Computed values

Formula & Case & Functional & Remark & log10[k(250 °C)/s⁻¹] for the adsorbed precursor state reacting \\
\hline
OH-terminated amorphous SiO2 (4.1 OH nm⁻²) & reaction O-[C3H9Si]* + Mo(NtBu)2(NMe2)2 → O-Mo(NtBu)2(NMe2)* + [C3H9Si]NMe2 (Mo(NtBu)2(NMe2)2 = bis(tert-butylimido)bis(dimethylamido)molybdenum) at a full inhibitor layer of (dimethylamino)trimethylsilane (bound by SiMe3(NMe2) + H* → SiC3H9* + C2H7N; 2.8 per nm²), surface cell area 1.45 nm², p = 10 Pa & transition-state theory on HSE06-D3(BJ)//r2SCAN+rVV10 & not checked against measurements; from a constrained structure, not a true saddle; one patch of a glass that a learned potential made; the slab has a lower form; with estimated vibrations & -17.5 \\
amorphous Si3N4 with 4.3×10¹⁴ cm⁻² NH2 and 4.3×10¹⁴ cm⁻² NH & reaction N-H* + Ru(chd)(CO)3 → N-Ru(CO)3(chd·H)* (Ru(chd)(CO)3 = tricarbonyl(1,3-cyclohexadiene)ruthenium), surface cell area 1.16 nm², p = 10 Pa & transition-state theory on ωB97M-V//r2SCAN+rVV10 & r2SCAN+rVV10 missed its lab check on sticking probabilities; a lower path may exist; its edge-sharing tetrahedra may be unusually reactive; one patch of a glass that a learned potential made; the slab has a lower form; with estimated vibrations & -10.6 \\
a-Al2O3 surface terminated by OH (7.2 nm⁻²), with Ru(PhEt)(Et-chd) anchored through Ru to the O of a surface O-H group whose H has moved to the Et-chd ligand & reaction Ru(PhEt)(Et-chd·H)* + H2 → RuH(PhEt)(Et-chd·H)* + H* (with that H on an atom that held the fragment), surface cell area 1.11 nm², p = 10 Pa & transition-state theory on HSE06-D3(BJ)//r2SCAN+rVV10 & not checked against measurements; a lower path may exist; one patch of a glass that a learned potential made; the adsorbed and transition states count from slightly different forms of the surface; the reference surface relaxed to a lower form; the slab has a lower form; the surface rearranged as it relaxed; with estimated vibrations & 4.0 \\
OH-terminated amorphous HfO2 (6.7 OH nm⁻²) & reaction SiMe3(NEt2) → SiMe3* + NEt2* (SiMe3(NEt2) = (diethylamino)trimethylsilane), surface cell area 1.19 nm², p = 10 Pa & transition-state theory on HSE06-D3(BJ)//r2SCAN+rVV10 & r2SCAN+rVV10 missed its lab check on sticking probabilities; one patch of a glass that a learned potential made; with estimated vibrations & -5.2 \\
clean W(110) surface & reaction AlMe3 → AlMe2* + Me* (AlMe3 = trimethylaluminium) at a full inhibitor layer of bis(dimethylamino)dimethylsilane (bound by SiMe2(NMe2)2 → SiC4H12N* + C2H6N*; 1.3 per nm²), surface cell area 1.48 nm², p = 10 Pa & transition-state theory on rev-vdW-DF2//r2SCAN+rVV10 & not checked against measurements; from a constrained structure, not a true saddle; the top may be a constrained point on the way into the layer; with estimated vibrations & 7.0 \\
bare Ru(0001) & reaction HfCp(NMe2)3 → Hf(C5H5)(NMe2)2* + NMe2* (HfCp(NMe2)3 = (cyclopentadienyl)tris(dimethylamido)hafnium) at a full inhibitor layer of pivalic acid (bound by tBuCOOH → C5H9O2* + ½ H2; 3.8 per nm²), less one molecule per cell,, 1.57 nm² cell, gas at 10 Pa & transition-state theory on optB88-vdW//r2SCAN+rVV10 & not checked against measurements; the inhibitors move aside, over an unknown barrier; with estimated vibrations & -9.5 \\
clean Cu(111) surface & reaction Hf(OtBu)4 → C16H35HfO4* + H* (by C-H scission; Hf(OtBu)4 = tetrakis(tert-butoxo)hafnium) at a full inhibitor layer of aniline (bound by aniline → C6H6N* + ½ H2; 5.4 per nm²), surface cell area 1.48 nm², p = 10 Pa & transition-state theory on optB88-vdW//r2SCAN+rVV10 & not checked against measurements; a surface atom is drawn up, over an unknown barrier; from a constrained structure, not a true saddle; with estimated vibrations & -19.0 \\
bare Mo(110) & reaction [C4H9S]* + GaMe3 → Me* + [C4H9S]GaMe2 (GaMe3 = trimethylgallium) at a full inhibitor layer of butanethiol (bound by BuSH → C4H9S* + ½ H2; 5.9 per nm²), 1.54 nm² cell, gas at 10 Pa & transition-state theory on rev-vdW-DF2//r2SCAN+rVV10 & not checked against measurements; a higher saddle may lie on the way; from a constrained structure, not a true saddle; with estimated vibrations & -14.1 \\